Simulation summary

W at the Σ11 symmetric tilt grain boundary of bcc Mo with boundary plane (113) and tilt axis [11̄0], one solute atom per 0.99 nm²
functional: DFT (PBEsol)
remark: the same calculation in r2SCAN missed its lab check
solute binding energy at the most stable site relative to a substitutional site in bulk Mo, negative if bound: 0.01 eV

W segregated to the coincidence interface between Mo(001) and TiN(001), one solute atom per 0.79 nm², matched at 8:9 surface cells, rotated by 45°, TiN strained by -0.7% and -0.7%
functional: RPBE
remark: not checked against measurements; an idealized interface, with no sites tried inside the TiN
solute binding energy at the most stable site relative to a substitutional site in bulk Mo, negative if bound: 0.15 eV

Zn segregant at the Al-terminated Mo(110)/α-Al₂O₃(0001) coincidence interface, substituting on the most open Mo site, one solute atom per 0.77 nm², matched at 11:4 surface cells, rotated by 7.1°, Al2O3 strained by 2.4% and -3.9%
functional: r2SCAN meta-GGA
remark: not checked against measurements; an idealized interface, with no sites tried inside the Al2O3; the cell's two interfaces act on each other across the thin layer
energy of the segregated solute minus that of the solute on a substitutional site in bulk Mo: -0.19 eV

interfacial Si at coincident Mo(110)/Ru(0001), one solute atom per 1.05 nm², matched at 15:16 surface cells, rotated by 24.7°, Ru strained by 3% and 0.9%
functional: r2SCAN meta-GGA
remark: not checked against measurements; an idealized interface, with no sites tried inside the Ru
solute binding energy at the most stable site relative to a substitutional site in bulk Mo, negative if bound: -0.58 eV

Zr at the coincidence interface of Mo(110) with O-terminated α-quartz SiO2(0001), one solute atom per 1.19 nm², matched at 17:6 surface cells, rotated by 4.7°, SiO2 strained by -0.9% and -4.3%
functional: RPBE
remark: not checked against measurements; an idealized interface, with no sites tried inside the SiO2; the partner has distorted
solute binding energy at the most stable site relative to a substitutional site in bulk Mo, negative if bound: -1.77 eV

Cl at the Mo(110)/TaN(0001) coincidence interface with Ta-terminated WC-type TaN, substituting for Mo 0.9 Å from the interface plane, one solute atom per 1.05 nm², matched at 15:14 surface cells, rotated by 0.4°, TaN strained by 1.4% and -0.7%
functional: r2SCAN meta-GGA
remark: not checked against measurements; an idealized interface, with no sites tried inside the TaN
energy of the segregated solute minus that of the solute on a substitutional site in bulk Mo: -0.48 eV

F at the Mo(110)/bcc Ta(110) coincidence interface, one solute atom per 0.63 nm², matched at 9:8 surface cells, rotated by 19.5°, Ta strained by 1.1% and 1.1%
functional: RPBE
remark: not checked against measurements; an idealized interface, with no sites tried inside the Ta; an atom of the conductor has entered the other material; a lower, rearranged form isn't counted
solute binding energy at the most stable site relative to a substitutional site in bulk Mo, negative if bound: -1.97 eV

Cl segregant at the coincidence interface between Mo(110) and β-Si₃N₄(0001), substituting on the most open Mo site, one solute atom per 1.05 nm², matched at 15:2 surface cells, rotated by 19.5°, Si3N4 strained by 3.6% and 1.5%
functional: r2SCAN meta-GGA
remark: not checked against measurements; an idealized interface, with no sites tried inside the Si3N4
energy of the segregated solute minus that of the solute on a substitutional site in bulk Mo: -3.52 eV

W at the coincidence interface of Mo(110) with N-terminated wurtzite AlN(000-1), substituting on the most open Mo site, one solute atom per 0.84 nm², matched at 6:5 surface cells, rotated by 19.5°, AlN strained by 1.4% and -0.6%
functional: r2SCAN meta-GGA
remark: not checked against measurements; an idealized interface, with no sites tried inside the AlN
energy of the segregated solute minus that of the solute on a substitutional site in bulk Mo: 0.01 eV

Cl at the coincidence interface of Mo(110) with Ti(0001), one solute atom per 1.05 nm², matched at 15:14 surface cells, rotated by 0.4°, Ti strained by 1.4% and -0.6%
functional: RPBE
remark: not checked against measurements; an idealized interface, with no sites tried inside the Ti; the partner has distorted; a lower, rearranged form isn't counted
solute binding energy at the most stable site relative to a substitutional site in bulk Mo, negative if bound: -1.63 eV

sulfur segregated at the Mo(110)∥Si-terminated 3C-SiC(111) coincidence interface, substituting on the most compressed Mo site, one solute atom per 0.84 nm², matched at 6:5 surface cells, rotated by 19.5°, SiC strained by 2.3% and 0.2%
functional: r2SCAN meta-GGA
remark: not checked against measurements; an idealized interface, with no sites tried inside the SiC
energy of the segregated solute minus that of the solute on a substitutional site in bulk Mo: -0.80 eV